{"formula": "wurtzite GaN", "sg": "P63mc", "case": "B on Ga's site next to interstitial N, charge 0, spin 1/2, about Cs symmetry, nucleus: Ga with 5 N at 1.98 to 2.17 Å, 2.17 Å from the atom with the most spin", "xc": "r²SCAN on HSE06 geometries", "quadrupole coupling eQVzz/h of ⁶⁹Ga [MHz]": 7.88, "net spin on the atom (in its Voronoi cell) [electrons]": -0.002}
{"formula": "beta-Ga2O3", "sg": "C2/m", "case": "Cr on Ga's site, charge +1, spin 1, on the Ga site with 6 O at a mean 2.00 Å, about Cs symmetry, nucleus: Ga with 4 O at 1.83 to 1.86 Å, 3.33 Å from the atom with the most spin, mean of 2 alike", "xc": "DD-PBE0 on HSE06 geometries", "quadrupole coupling eQVzz/h of ⁶⁹Ga [MHz]": 17.1, "net spin on the atom (in its Voronoi cell) [electrons]": 0.004}
{"formula": "InGaZnO4", "sg": "#10", "case": "interstitial nitrogen atom, Ga and Zn ordered in rows, charge +1, spin 1, about Cs symmetry, nucleus: Ga with 5 O at 1.87 to 2.11 Å, 2.59 Å from the atom with the most spin", "xc": "PBEsol on HSE06 geometries", "remark": "this charge is never the stable one", "quadrupole coupling eQVzz/h of ⁶⁹Ga [MHz]": 11.3, "net spin on the atom (in its Voronoi cell) [electrons]": 0.012}
{"formula": "low quartz (SiO2)", "case": "carbon incorporated on the oxygen sublattice paired with gallium incorporated on the silicon sublattice, charge 0, spin 1/2, about C1 symmetry, nucleus: Ga with 2 O at 1.75 to 1.77 Å and 1 C at 1.89 Å, part of the defect, 1.89 Å from the atom with the most spin", "xc": "PBEsol on HSE06 geometries", "quadrupole coupling eQVzz/h of ⁶⁹Ga [MHz]": 111, "net spin on the atom (in its Voronoi cell) [electrons]": 0.010}
{"formula": "bixbyite In2O3", "sg": "Ia-3", "case": "Ga on In's site, charge +1, spin 1/2, on the In site with 6 O at a mean 2.18 Å, about C1 symmetry, nucleus: Ga with 6 O at 1.97 to 2.13 Å, part of the defect, 2.13 Å from the atom with the most spin", "xc": "PBEsol on HSE06 geometries", "quadrupole coupling eQVzz/h of ⁶⁹Ga [MHz]": 12.8, "net spin on the atom (in its Voronoi cell) [electrons]": -0.005}
{"formula": "4H-SiC", "sg": "#186", "case": "gallium incorporated on the silicon sublattice, 4H polytype, charge 0, spin 1/2, on the hexagonal site of Si, about C1 symmetry, nucleus: Ga with 4 C at 1.98 to 2.06 Å, part of the defect, 2.06 Å from the atom with the most spin", "xc": "DFT-HSE06", "quadrupole coupling eQVzz/h of ⁶⁹Ga [MHz]": 29.9, "field-gradient asymmetry η": 0.33, "net spin on the atom (in its Voronoi cell) [electrons]": 0.029, "net s spin on the atom (in its PAW sphere) [electrons]": -0.006, "net p spin on the atom (in its PAW sphere) [electrons]": 0.031, "net d spin on the atom (in its PAW sphere) [electrons]": 0.014}